compound	case	theory	remark	d_min(O_molecule–H_surface) [Å]	d_min(H_molecule–O_surface) [Å]	Q_Bader(adsorbate) [e]
amorphous SiO₂ with 4.1 OH/nm²	phenylphosphonic acid adsorbed, 1.45 nm² cell	r2SCAN+rVV10	one patch of a glass that a learned potential made; the slab has a lower form	1.65	1.83	0.06